First-principles data

reaction Hf(NH2)Cp2Cl2* → Hf(HCl)Cp2(NH)Cl* on Hf/N-terminated HfN(100) by harmonic transition-state theory on rev-vdW-DF2 (remark: this method missed its lab check on barriers; an adsorbate's ring lies on the surface, and has nearly left its metal; the path's real top is probably higher; only an estimate, as no saddle converged) => log10 of the rate constant of the forward reaction in s⁻¹ at 200 °C -13.1, log10 of the rate constant of the forward reaction in s⁻¹ at 300 °C -8.5, log10 of the rate constant of the forward reaction in s⁻¹ at 400 °C -5.3, common logarithm of the rate constant of the back reaction in s⁻¹ at 300 °C 2.1